Q: What does r²SCAN give for ZrNb5C4 (space group C2/m, no. 12)?
A: The shear modulus is 108 GPa and the Young's modulus (Y) is 281 GPa.

Q: What does r²SCAN give for CuAuS (space group Pbcm, no. 57) (temperature: 100)?
A: The r2SCAN BTE lattice thermal conductivity along c at 100 K is 4.31 W/m·K.